* the aqueous cleavage of the Ge-O bond of Ge(OH)-OGeOH (a cluster model of GeO) by HF, 3 further explicit waters, etchant at 1 mol/L, associative path: PBE0-D3(BJ)/SMD//B3LYP-D4 (remark: this method missed its lab check) Gibbs energy of the reactant complex relative to the separated reactants (25 °C) 17.7 kJ/mol, Gibbs energy of the first intermediate relative to the separated reactants (adduct, 25 °C) -31.6 kJ/mol, Gibbs energy of the second transition state relative to the separated reactants (2 H transfers, 25 °C) -15.8 kJ/mol, Gibbs energy of the second intermediate relative to the separated reactants (adduct, 25 °C) -24.6 kJ/mol, Gibbs energy of the third transition state relative to the separated reactants (H transfer, 25 °C) -23.7 kJ/mol, Gibbs energy of the third intermediate relative to the separated reactants (adduct, 25 °C) -22.4 kJ/mol
* the aqueous cleavage of the Ta-O bond of TaO(OH)2-OTaO(OH)2 (a cluster model of Ta2O5) by water (helped by NH3), 3 further explicit waters, etchant at 1 mol/L, hydrolysis: PBE0-D3(BJ)/SMD//B3LYP-D4 (remark: this method missed its lab check; includes the metal's uptake of water; the metal may hold too few waters; forms with a further bridge, which can be much lower, were left out) Gibbs energy of the reactant complex relative to the separated reactants (25 °C) -98.5 kJ/mol, Gibbs energy of the product complex relative to the separated reactants (25 °C) -43.8 kJ/mol